[PBEsol] fcc Ir Σ7 (321)[-111] symmetrical tilt boundary containing B, Γ = 1/0.83 atoms/nm² (remark: the same calculation in r2SCAN missed its lab check): solute trapping energy at the most stable trap site relative to an interstitial site in bulk Ir, negative if trapped = -1.86 eV